Computed values

gaseous Fe(OH)⁺, quintet, cation of: hydroxoiron by ωB97X-D3(BJ) → distance between the iron and oxygen atoms 1.701 Å
gaseous Fe(O2CH)⁺, quintet, cation of: (formato)iron by ωB97X-D3(BJ) → distance between the central Fe atom and a coordinating O atom 1.955 Å, O-Fe-O bond angle 68 °
gaseous Fe(acac)⁺, quintet, cation of: (acetylacetonato)iron by ωB97X-D3(BJ) → distance between the central Fe atom and a coordinating O atom 1.854 Å, O-Fe-O bond angle 100 °
gaseous FeOBr2⁻, sextet, anion of: dibromooxoiron by ωB97X-D3(BJ) → distance between the iron and oxygen atoms 1.668 Å, distance between the central Fe atom and a coordinating Br atom 2.410 Å, Br-Fe-Br bond angle 115 °, bond angle ∠(Br–Fe–O) 123 °
gaseous FeOCl2⁻, sextet, anion of: dichlorooxoiron by ωB97X-D3(BJ) → distance between the iron and oxygen atoms 1.672 Å, distance between the central Fe atom and a coordinating Cl atom 2.267 Å, Cl-Fe-Cl bond angle 114 °, bond angle ∠(Cl–Fe–O) 123 °
gaseous Fe(thd)2, thd: 2,2,6,6-tetramethyl-3,5-heptanedionato by PBE0-D3(BJ) → Fe-O bond length (central atom to ligand) 1.946 Å, IAO charge on the central Fe 1.40 e, central-atom Fe charge from Bader charge analysis 1.51 e
gaseous Fe(dmap)2, dmap: 1-dimethylamino-2-propoxo by PBE0-D3(BJ) (remark: a ground state's spin is unsure) → Fe-O bond length (central atom to ligand) 1.872 Å, Fe-N bond length (central atom to ligand) 2.219 Å, IAO charge on the central Fe 1.24 e, central-atom Fe charge from Bader charge analysis 1.32 e
gaseous Fe(O2CH)⁻, quintet, anion of: (formato)iron by ωB97X-D3(BJ) → distance between the central Fe atom and a coordinating O atom 2.360 Å, O-Fe-O bond angle 56 °